compound & symmetry & case & functional & result \\
\hline
indium mononitride & No. 216 & ε = +2% along [111], all other strain components zero & PET-OMat-S (machine-learned potential) & energy relative to the unstrained cell 4.449 meV/atom; uniaxial stress, positive in tension 4.398 GPa \\
GeNiSi & F-43m & +2% biaxial strain in the (001) plane & PET-MAD-S 1.6 (machine-learned potential) & energy relative to the unstrained cell 6.732 meV/atom; mean in-plane stress, positive in tension 3.741 GPa \\
ordered Ga$_{0.5}$Al$_{0.5}$N & No. 156 & (0001) in-plane biaxial strain of -1% & PET-OMAD-S+D3(BJ) (machine-learned potential) & energy relative to the unstrained cell 2.974 meV/atom; mean in-plane stress, positive in tension -4.513 GPa \\
KNa$_{2}$Cl$_{3}$ & No. 71 & ε = +3% along [100], all other strain components zero & AM05 & energy relative to the unstrained cell 2.495 meV/atom; uniaxial stress, positive in tension 0.979 GPa \\
NiAgCu$_{4}$Al$_{2}$ & No. 160 & under uniaxial strain of -1.6% in the [11$\bar{2}$0] direction & EAM (force field) & energy relative to the unstrained cell -5.068 meV/atom; uniaxial stress, positive in tension 4.364 GPa \\
cubic rubidium trifluoromanganate & - & (001) in-plane biaxial strain of -1% & CHGNet 0.3.0 (machine-learned potential) & energy relative to the unstrained cell 1.274 meV/atom; mean in-plane stress, positive in tension -1.294 GPa \\
ordered Cd$_{0.875}$Zn$_{0.125}$S$_{0.5}$Te$_{0.5}$ & No. 160 & under uniaxial strain of +3% in the [0001] direction & PBEsol & energy relative to the unstrained cell 4.835 meV/atom; uniaxial stress, positive in tension 1.951 GPa \\
ordered ZnSe$_{0.5}$Te$_{0.5}$ & No. 156 & (11$\bar{2}$0) in-plane biaxial strain of -0.5% & PET-MAD-S 1.6 (machine-learned potential) & energy relative to the unstrained cell 0.367 meV/atom; mean in-plane stress, positive in tension -0.486 GPa \\